Calculated properties

With r²SCAN+rVV10, we obtain for SiPh(OMe)3 adsorbed on bare Mo(110) (adsorbed as the whole molecule, 0.65 per square nanometre) a net Bader charge of the adsorbate of -1.30 e and an adsorbate-induced work function change of -1.34 eV.
Calculations on CCC adsorbed on Ru(10-11) with rev-vdW-DF2 yield a net Bader charge of the adsorbate of -1.18 e, a ΔWF on adsorption, 0.93 nm² per adsorbate of 0.06 eV and a highest adsorbate normal-mode frequency (harmonic approximation) of 1274 1/cm.
Calculations on Co2(CO)8 adsorbed on the α-cristobalite SiO2 (101) surface (4.9 single silanols nm⁻²) (adsorbed as the whole molecule, 0.61 per square nanometre) with r²SCAN+rVV10 yield a net Bader charge of the adsorbate of -0.02 e and a change in vacuum level on adsorption of -0.21 eV.